- YMoN3 (P2_1/m, no. 11): r2SCAN hole mass (harmonic mean over directions) 0.748 m_e